{"formula": "Y3AlO6", "sg": "R-3, no. 148", "case": "neutral Al on the Y site, 40-atom cell, from the pure elements", "xc": "PBEsol", "formation energy [eV]": 2.86}
{"formula": "(010) IrGaAl4 surface", "sg": "I4_1/amd, no. 141", "case": "6.3 Å film", "xc": "PET-OMAD-S (machine-learned potential)", "surface energy [J/m²]": 1.34}
{"formula": "La2Y6Ge3Se5", "sg": "R-3m, no. 166", "xc": "PET-OMat-S (machine-learned potential)", "formation energy [eV per atom]": -1.53}
{"formula": "SiO2", "case": "thin film exposing the (10-11) face, about 14 Å thick, with Se for the outermost O", "xc": "PBEsol", "calculated smallest direct gap [eV]": 1.375}
{"formula": "(100) SrRh2SiAs surface", "sg": "I4mm, no. 107", "case": "4.1 Å film", "xc": "r2SCAN+D3(BJ)", "remark": "doubtful", "density of states within about 0.2 eV of the Fermi level [states/eV per atom]": 0.504}
{"formula": "(010) Pd3CuGa2 surface", "sg": "Ibam, no. 72", "case": "6.6 Å film", "xc": "r2SCAN", "work function [eV]": 4.76}
{"formula": "(11-20) Ta4Mo3 surface", "sg": "R3m, no. 160", "case": "11.3 Å film", "xc": "r2SCAN", "work function [eV]": 4.70}
{"formula": "(001) Ba5P4 surface", "sg": "Cmce, no. 64", "case": "4.2 Å film", "xc": "PBEsol", "surface energy [J/m²]": 0.52}
{"formula": "Sn3Te2S2", "sg": "C2/m, no. 12", "xc": "rev-vdW-DF2", "volume [Å³ per atom]": 30.5}
{"formula": "ZrTiSn2Se8", "sg": "P3m1, no. 156", "case": "Bi at the Sn position (site 2 of 2), 1 in 6", "xc": "rVV10", "substitution energy [eV]": 0.74}
{"formula": "TaNb4CN4", "sg": "I4mm, no. 107", "case": "neutral vacancy on the N sublattice (site 3 of 4), 50-atom cell", "xc": "r2SCAN", "remark": "doubtful: the average over energy may be far from the value at the Fermi level itself, and can even change the other way", "density of states within about 0.4 eV of the Fermi level [states/eV per atom]": 0.348}
{"formula": "Ba2CuAu3P8", "sg": "C2, no. 5", "xc": "PBEsol", "energy of mixing from BaAu2P4 and BaCu2P4 in the Fddd structure [meV/atom]": 1.487}